Computed values

[PET-MAD-S 1.6 (machine-learned potential)] ordered In0.5Ga0.5Sb (space group P-4m2), +3.6% shear strain between [110] and [001]: energy relative to the unstrained structure = 4.015 meV atom⁻¹, shear component of the stress tensor = 1.121 GPa
[PBEsol] TiSi5C6 (space group P3m1): computed direct gap Eg,dir = 1.478 eV
[LDA] Si3GeS6Se2 (space group P1) (remark: doubtful: it includes the strain energy of another functional's geometry): Si2S3Se–Ge2S3Se mixing energy (Cm endmembers as reference) = 2.943 meV atom⁻¹
[PBEsol] Be2Hg2ZnS5 (space group I-4m2), -3.6% uniaxial strain along [110], other dimensions held (remark: without LO-TO splitting): top zone-centre optical mode = 587 cm⁻¹